DFT results

Q: What does RPBE ΔSCF on r2SCAN+rVV10 geometries give for a surface Mo atom (bonded to 10 Mo, and to Cl of the adsorbate; level with the adsorbate-free surface's top heavy atom; one of 8 alike) beside reacted MoOCl4 (split into ClMoO (on Mo) and 3 × Cl (on Mo)) on adsorbate-free Mo (110) facet (surface coverage 0.89 nm⁻²) (remark: its lab check passed, but had no case like this; other products may be lower)?
A: The core-level Mo 3d5/2 binding energy (from the Fermi level, calibrated to one measured line) is 227.71 eV and the core-level Mo 3d5/2 binding-energy shift (relative to the substrate's own line) is -0.18 eV.